Computed values

- cubic Li2PtGa in F-43m, no. 216: r2SCAN vibrational contribution to the free energy at 50 K 44 meV per atom, vibrational contribution to the free energy at 100 K 41 meV per atom, vibrational contribution to the free energy at 200 K 25 meV per atom, vibrational contribution to the free energy at 298 K 0.0 meV per atom, vibrational contribution to the free energy at 600 K -117 meV per atom, vibrational contribution to the free energy at 1000 K -331 meV per atom